Calculated properties

Q: What does PW91 give for NiCuAl2 [P4/mmm] (+1.2% biaxial strain in the (001) plane)?
A: The V/N is 12.9 Å³/atom.

Task: estimate the PBEsol result for Mo₃Te [No. 225].
Answer: electronic DOS in a window of about ±0.2 eV centered on the Fermi energy 1.334 states/eV per atom

Task: estimate the SevenNet-0+D3(BJ) (machine-learned potential) result for W₂SSeTe₂ [No. 156] (+3% biaxial strain in the (0001) plane, other dimensions held).
Answer: lowest Γ-point phonon frequency excluding acoustic modes (imaginary reported as negative) 13.80 cm⁻¹

Q: What does optB88-vdW give for Pb₃SnS₄ [No. 123] (+1.6% biaxial strain in the (110) plane)?
A: The strain energy Es is 5.529 meV/atom and the average in-plane stress (tensile positive) is 2.128 GPa.

Q: What does PBEsol give for Ca₃In₂As₄ [No. 58] (+3% biaxial strain in the (010) plane, other dimensions held) (remark: doubtful)?
A: The strain energy Es is 15.40 meV/atom.

Q: What does PBEsol give for InGaAl₄N₆ [No. 156] (+0.75% biaxial strain in the (0001) plane)?
A: The calculated lowest direct band-gap energy E_dir is 1.463 eV.

Task: estimate the RPBE result for AuCdIn₈ [No. 21].
Answer: V/N 28.7 Å³/atom

Q: What does PBEsol give for Co₄HfZrSi₄ [No. 65] (+2.25% shear strain between [001] and [100])?
A: The mean NN distance is 2.339 angstrom, the smallest first-neighbour distance of hafnium is 2.861 angstrom and the longest Hf bond length in the first coordination shell is 3.045 angstrom.

Task: estimate the revPBE result for MgY2Te4 [P-6m2].
Answer: conduction-band effective mass 1.06 m0

Q: What does PBEsol give for Pb₃S₂Se [No. 164]?
A: The elastic constant C33 is 82.92 GPa, the elastic constant C44 is 49.79 GPa, the Hill-averaged Poisson ratio is 0.266, the polycrystalline longitudinal elastic wave velocity vl is 3.550 km/s, the aggregate shear-wave velocity VS is 2.004 km/s and the Debye temperature from elastic constants is 222.4 K.

Q: What does PBEsol give for HfNiGe [No. 216] (-2% biaxial strain in the (001) plane)?
A: The calculated Eg is 0.52 eV.

Task: estimate the PBEsol result for SrSc₂HfO₆ [No. 26].
Answer: E_f -3.43 eV per atom